Within PBE+U, cubic perovskite magnesium titanate is found to have an average electron effective mass of 0.31 mₑ.
Mo1 Pt1 Se6 Zr1 in R3 was studied in DFT (PBE), where its average DOS within approximately ±0.2 eV of the Fermi level equals 0.861 states/eV per atom and its maximum local spin moment equals 0.000 μB.
Within r2SCAN meta-GGA, NbWS2Se2 in P3m1 (+3% biaxial strain in the (0001) plane, other dimensions held) is found to have an average DOS within approximately ±0.2 eV of the Fermi level of 0.480 states/eV per atom.
Within optB88-vdW, Cr1 N4 V1 W2 in Pmm2 is found to have an average DOS within approximately ±0.4 eV of the Fermi level of 0.546 states/eV per atom.